Simulation summary

Within PBE0@PBE, neutral antisite Te on the Se sublattice (site 3 of 6) in Mo3 Se6 Te2 W1 (P3m1, No. 156) (36-atom cell) is found to have a calculated maximum bandgap in the neighbourhood of the Fermi energy of 1.746 eV and a calculated electronic gap between occupied and empty levels of 1.746 eV.
HfSi3O8 (C2) was studied in MACE-MPA-0 (machine-learned potential), where its volume per atom equals 18 Å^3/atom.
Cu1 Li5 Nb2 S8 (P1, No. 1) (close pair) was studied in MACE-MPA-0 (machine-learned potential), where its E_int of the pair (< 0 for attraction) equals 0.002 eV.
Within MACE-MPA-0 (machine-learned potential), the (010) facet of As2 O1 Si2 (Cmc21, No. 36) (6.3 Å film) is found to have a surface formation energy of 0.2 J m-2.
The (010) surface of TiSiO4 (Cmmm) (6.2 Å film) was studied in rigid-ion Morse (force field), where its surface formation energy equals 1.5 J m-2.
Within vdW-DF2, the (100) surface of LaIrSi3 (I4mm) (8.6 Å film) is found to have a work function of 3.9 eV.
Within r2SCAN+rVV10, a two-dimensional (2D) nanosheet of In1 Sb1 Te3 (R3m, No. 160) (1 layer) (remark: doubtful) is found to have an ionization potential (IP) of 5.0 eV.
Al5 In1 N8 Y2 (R-3m, No. 166) was studied in PBEsol, where its hole effective mass (harmonic mean over directions) equals 0.663 m0 and its frequency of the highest optical mode at Γ in the computed cell equals 713.1 cm⁻¹.
Within PBE, neutral interstitial Al in Al1 Ga1 In1 P3 (Imm2, No. 44) (30-atom cell, from the pure elements) is found to have a formation energy E_f of 3.3 eV.
Within PBEsol, the (010) surface of ZrNb3 (Cmmm) (12.0 Å film) is found to have an average nearest-neighbour interatomic distance of 2.812 angstrom, a film thickness t from the outermost nuclear positions of 9.968 angstrom and a shortest interatomic distance of 2.748 angstrom.
Cu substituting for Sn in rock-salt SnTe (Fm-3m) (1 in 16) was studied in PBEsol, where its lattice parameter a equals 6.266 angstrom, its ⟨d_NN⟩ (dopant site, 6-fold coordination) equals 2.946 angstrom and its ΔV_atom/V_atom equals -0.572 %.
Within PBEsol, a thin (001)-oriented layer of C1 Ta1 (about 11 Å thick, with Hf for the outermost Ta) is found to have an average nearest-neighbour interatomic distance of 2.197 angstrom, a z_max − z_min of the atomic positions of 8.926 angstrom and a shortest interatomic distance between a substituted site and the remainder of the film of 2.180 angstrom.
A substitutional As impurity at the S site (next to 2 Sn and 1 Ta) in S2 Se2 Sn1 Ta1 (Pm, No. 6) (1 in 8) was studied in optB88-vdW, where its density of states within about 0.4 eV of the Fermi energy equals 0.296 states/eV per atom.
The (11-20) facet of As4 Ga4 In1 Sb1 (R3m, No. 160) (8.3 Å film) was studied in PBE+D3(BJ), where its calculated smallest direct gap equals 1.067 eV.
Within PBE, Ge1 Hf2 O8 Si1 (C2/m, No. 12) is found to have a heat of formation of -2.7 eV/atom.
Within r2SCAN, the (11-20) surface of rhombohedral CsGeCl3 (R3m) (7.7 Å film) is found to have an average nearest-neighbour interatomic distance of 2.574 angstrom, a film thickness t from the outermost nuclear positions of 6.796 angstrom and a shortest interatomic distance of 2.317 angstrom.
Li2 S3 Sb2 Se1 (P1, No. 1) was studied in PET-OMat-S (machine-learned potential), where its θ_D^el equals 213.9 K.
A substitutional H impurity at the O site (site 1 of 4) in La1 Nb2 O8 Y1 (C2, No. 5) (6.25% H) was studied in revPBE, where its calculated maximum bandgap in the neighbourhood of the Fermi energy equals 3.103 eV.
InGa2N3 (Cmc21) was studied in GLLB-SC, where its calculated smallest direct gap equals 2.056 eV.
A neutral Mg-site vacancy (site 4 of 5) in Mg5 O6 Zn1 (Cm, No. 8) (36-atom cell) was studied in PBEsol, where its mean outward relaxation of the nearest neighbours around the defect equals 0.174 angstrom and its maximum atomic displacement in the host lattice equals 0.229 angstrom.
The (001) facet of ordered Zr0.5Ti0.5O2 (P2/c, No. 13) (10.2 Å film) was studied in HSE06, where its EA equals 3.2 eV.
Within PBEsol, Ge2 S5 Se3 Sn2 (Cm, No. 8) is found to have a volumetric mass density of 4.830 g/cm^3, an average nearest-neighbour interatomic distance of 2.485 angstrom, a lattice parameter a of 12.53 angstrom, a lattice parameter b of 7.129 angstrom, a unit-cell parameter c of 7.347 angstrom and a cell angle beta (conventional cell) of 125.2 °.
Within PBEsol, a neutral Mn-site vacancy in spinel MnRh2O4 (28-atom cell) (remark: doubtful: the moment doesn't fit the electron count, so bands are partly filled on this k-mesh) is found to have a calculated maximum bandgap in the neighbourhood of the Fermi energy of 0.404 eV and a calculated electronic gap between occupied and empty levels of 0.000 eV.
The (11-20) surface of GaAlNAs (P3m1) (5.4 Å film) was studied in r2SCAN, where its EA equals 4.5 eV.
Within WC, L12 PtNi3 (Pm-3m, No. 221) is found to have a net magnetic moment μ of 0.6 Bohr magnetons per atom. In experiments on it, the saturation moment per atom is 0.415 μB (Cu3Au type, 0 K, ordered state).
Mo2 Nb1 (Fmmm, No. 69) was studied in PBE, where its density of states within about 0.2 eV of the Fermi energy equals 0.540 states/eV per atom and its average Fermi velocity equals 7.947 10⁵ m/s.
The (11-20) surface of Ba2Ag2PBi (P-6m2) (7.1 Å film) was studied in r2SCAN+D3(BJ) (remark: doubtful: it includes the strain energy of another functional's geometry), where its surface formation energy equals 0.9 J m-2.
In3Ga2AsSb4 (R3m) was studied in revPBE+D3(BJ) (remark: doubtful: it includes the strain energy of another functional's geometry), where its heat of formation equals 0.0 eV/atom.
A neutral Hf vacancy in a sheet of HfTiTe4 (36-atom cell) was studied in PBEsol, where its work function equals 5.1 eV.
The (010) facet of orthorhombic SnS (Pnma, No. 62) (6.0 Å film) was studied in PBE, where its EA equals 4.3 eV. When SnS (Pnma) is measured, the electron affinity is 3.65 eV (single crystal, 300 K, XPS and IPES).
Within r2SCAN, the (100) surface of SnSi3 (Pmma) (4.0 Å film, hydrogen-capped) is found to have an ionization potential (IP) of 5.2 eV.
ordered Sn0.5Ge0.25Si0.25 (R3m, No. 160) was studied in PET-OMat-S+D3(BJ) (machine-learned potential), where its Voigt–Reuss–Hill shear modulus equals 32.07 GPa, its isotropic Young's modulus in the Voigt–Reuss–Hill (VRH) scheme equals 79.55 GPa, its stiffness matrix element C11 equals 99.71 GPa, its stiffness matrix element C12 equals 30.56 GPa, its stiffness matrix element C13 equals 23.17 GPa and its stiffness matrix element C33 equals 106.3 GPa.